single H atom inserted into amorphous W36Si14N50, mean of the model structures by r2SCAN on a learned potential's geometries (remark: a learned potential made the glass) => ⟨a⟩ along the easiest percolating path 1.9 Å